With r²SCAN, we obtain for Al-site Rh ($\mathrm{Rh_{Al}}$) in CuAu-ordered GaAlAs$_{2}$ (chemically ordered alloy) (remark: the spin is unsure) a local magnetic moment on the Rh atom in charge state -2, within its PAW sphere of 1.01 μB.